## K3Ag3P2 (space group R-3m, rhombohedral)
r²SCAN+rVV10 results
mass density: 4.06 g/cc
energy above the convex hull of competing phases: -29 meV atom⁻¹
E_coh: 2.81 eV/atom

## MgIr2 (space group P63/mmc, hexagonal)
r²SCAN+rVV10 results
formation enthalpy: -0.3 eV/atom

## zirconium silicon telluride (ZrSiTe) (space group P4/nmm, tetragonal), scheme: MBD-FI, parts: layers
HSE06+TS results
interlayer binding energy at the HSE06+TS level: 49.1 meV/Å²

## RhCu4 (space group I4/m), (231) surface
DFT (r2SCAN) results
vacuum work function: 4.8 eV